Calculated properties

low-cristobalite SiO2(101) (single-silanol coverage: 4.9 nm⁻²), band of the O-H stretch of OH bonded to Zn (one mode per cell) at the reacting site before the step Zn-O-H* + Hf(NMe2)4 → Zn-O-Hf(NMe2)3* + HNMe2 (earlier: ZnMe2 binds at O-H and loses Me as CH4, then H2O replaces the grafted group's Me with OH, releasing CH4), 1.6 nm² surface cell / rev-vdW-DF2 (remark: not checked against measurements) / absolute IR intensity A per cell (E-field perpendicular to the surface) 4.4 km/mol
otherwise clean Si(111)-2×2 with adatoms, band of the bend of SiH bonded to four Si (mixed with the bend of GeH bonded to three Si; 2 modes per cell) at the reacting site before the step H* + H* → H2(g) (at an adatom and the nearest rest atom (Si-H and Ge-H)), 1.5 nm² surface cell / rev-vdW-DF2 (remark: not checked against measurements) / absolute IR intensity A per cell (E-field perpendicular to the surface) 0.0 km/mol